full-Heusler TiNi2Sn, Ta(Ti), 1/8 substitution by DFT-HSE06 → substitution energy 0.79 eV
IrAg2Zn5 (C2/m), Fe(Ir), 1/4 substitution by DFT-PBEsol → density of states within about 0.4 eV of the Fermi level 0.330 states/eV per atom, spin polarisation near the Fermi level -10.66 %, largest spin moment on one atom 1.969 μB
Hf3S2SeTe3 (R3) by rVV10 → lowest optical phonon at the zone centre (negative if imaginary) 58.51 cm⁻¹
ZnInNO (Pca21), neutral In-on-Zn antisite, 32-atom cell, from the pure elements by r2SCAN+D3(BJ) → formation energy 0.67 eV
Ga2SeS (R3m), Cl(Se), 1/7 substitution by MACE-MPA-0+D3(BJ) (machine-learned potential) → substitution energy -0.27 eV
Ga2Al2NP3(010) (Cm), 7.3 Å thin film by DFT-HSE06 → mean distance to the nearest neighbour 2.099 Å, distance between the film's outermost nuclei 6.330 Å, shortest distance between two atoms 1.804 Å
MgRh4Al3 (P4/mmm), neutral Va(Mg), supercell size: 32 atoms by DFT-HSE06 → density of states within about 0.4 eV of the Fermi level 0.216 states/eV per atom
SnGe4 (Cm), neutral Ge vacancy (site 8 of 8), 30-atom cell by DFT-r2SCAN → mean outward shift of the defect site's first shell of neighbours -0.346 Å, largest shift of a host atom 0.477 Å
InGaSSe (Cm), free-standing 2D crystal, number of layers: 1 by r2SCAN+D3(BJ) → cleavage energy 0.34 J/m2
Y2PtZn3 (Pmm2), neutral Zn vacancy (next to 3 Zn), 24-atom cell, from the pure elements by r2SCAN+D3(BJ)-ATM → formation energy 1.63 eV
Nb4WGe3 (I4/mcm) by DFT-HSE06 → theoretical band gap 0.00 eV
Co2NiAgAl4 (Cmmm) by DFT (LDA) → density of states within about 0.2 eV of the Fermi level 0.497 states/eV per atom
Hf2TiS5Se (Cm) by SCAN+rVV10 (remark: doubtful) → electron effective mass 0.67 m_e
Ni6SiS2 (I4mm), Ga substituting for Si, 1 in 4 by DFT-r2SCAN → substitution energy 0.40 eV
La5Sb3 (P63/mcm), Bi(Sb), 1/12 substitution by DFT-PBEsol → density of states within about 0.4 eV of the Fermi level 1.040 states/eV per atom
BeCd2Zn5Te8 (R3m), neutral Va(Zn) (site 5 of 5), supercell size: 48 atoms, reference: pure elements by PET-OMat-S+D3(BJ) (machine-learned potential) → formation energy 1.87 eV